DFT results

Q: What does r2SCAN+rVV10 give for Bi5LaO9 (Cm)?
A: The net spin moment is 0.0 μB/atom.

Task: estimate the r2SCAN+rVV10 result for In7Te10 (R32).
Answer: net spin moment 0.0 μB/atom

Q: What does DFT-r2SCAN give for NbTi3 (Pmmn)?
A: The net spin moment is 0.0 μB/atom.

Q: What does r2SCAN+U give for Fe4OF6 (C2/c)?
A: The net spin moment is 0.0 μB/atom.

Task: estimate the DFT-r2SCAN result for AgFe (P4/mmm).
Answer: net spin moment 1.5 μB/atom

Task: estimate the DFT-r2SCAN result for Ti6SiN4 (Cmcm).
Answer: net spin moment 0.0 μB/atom

Q: What does DFT-r2SCAN give for Ca6PbO8 (Fm-3m)?
A: The net spin moment is 0.0 μB/atom.

Task: estimate the DFT-r2SCAN result for Zn4Au4Rb (I4/m).
Answer: net spin moment 0.0 μB/atom

Q: What does DFT-HSE06 give for Mn2PbO6 (P-31m) (remark: the magnetic order is undecided)?
A: The net spin moment is 0.0 μB/atom.

Task: estimate the DFT-r2SCAN result for Zr2InSe4 (P2/m).
Answer: net spin moment 0.0 μB/atom

Q: What does DFT-r2SCAN give for In2ZnSeS3 (P1)?
A: The net spin moment is 0.0 μB/atom.

Task: estimate the DFT-r2SCAN result for NbYN2 (P63/mmc).
Answer: net spin moment 0.0 μB/atom

Q: What does DFT-r2SCAN give for Al3Mn (Pm-3m)?
A: The net spin moment is 0.0 μB/atom.

Q: What does r2SCAN+rVV10 give for ScLa3O6 (R-3)?
A: The net spin moment is 0.0 μB/atom.

Q: What does DFT-r2SCAN give for Al3Au8La3 (C2/m)?
A: The net spin moment is 0.0 μB/atom.

Q: What does r2SCAN+rVV10 give for TaMo2O6 (P42/mnm)?
A: The net spin moment is 0.0 μB/atom.

Task: estimate the DFT-r2SCAN result for TaZr2Ge2 (P4/mbm).
Answer: net spin moment 0.0 μB/atom

Q: What does DFT-r2SCAN give for Cu4SmBa2O8 (Cmmm) (remark: 4f moments left out)?
A: The net spin moment is 0.0 μB/atom.

Q: What does DFT-r2SCAN give for Hf2IrGe (P21/m)?
A: The net spin moment is 0.0 μB/atom.

Task: estimate the DFT-HSE06 result for LaCuOTe (P4/nmm).
Answer: net spin moment 0.0 μB/atom

Q: What does HSEsol give for YPtSb (F-43m)?
A: The net spin moment is 0.0 μB/atom.

Task: estimate the LAK result for zinc telluride.
Answer: net spin moment 0.0 μB/atom

Q: What does r2SCAN+U give for SrMgCrP2O8 (P-1)?
A: The net spin moment is 0.0 μB/atom.

Measurements on Fe (phase not stated) find a saturation moment per atom of 2.22 μB (bulk crystalline).
Q: What does DFT-r2SCAN give for hcp iron?
A: The net spin moment is 2.8 μB/atom.

Q: What does r2SCAN+rVV10 give for Nb2NaTe4 (P3m1) (remark: the magnetic order is undecided)?
A: The net spin moment is 0.0 μB/atom.

Task: estimate the DFT-r2SCAN result for enargite-type copper thiophosphate.
Answer: net spin moment 0.0 μB/atom

Task: estimate the DFT-r2SCAN result for Ni5Fe2Zr2 (C2/m).
Answer: net spin moment 0.7 μB/atom

Task: estimate the rev-vdW-DF2 result for In3Te2Se2 (C2/m).
Answer: net spin moment 0.0 μB/atom

Task: estimate the r2SCAN+rVV10 result for AlMg2AgS4 (I-42m).
Answer: net spin moment 0.0 μB/atom

Task: estimate the DFT-r2SCAN result for Fe3AlH (Pm-3m).
Answer: net spin moment 1.5 μB/atom

Task: estimate the DFT-HSE06 result for HgTlO (C2/m).
Answer: net spin moment 0.0 μB/atom

Task: estimate the r2SCAN+rVV10 result for BiHgSb (R3m).
Answer: net spin moment 0.0 μB/atom